First-principles data

Calculations on sodium-doped SnS with a dopant concentration of 10^19.7 cm⁻³, annealed at 350 °C after growth at 500 °C, an anion share of 1 and a hydrogen partial pressure of 10^−4 bar with VASP (PBEsol) (remark: hydrogen from H2 or its compound with the anion, whichever gives it the lower chemical potential; in holes, at the solubility limit) yield a log₁₀(doping limit/cm⁻³) of 20.48.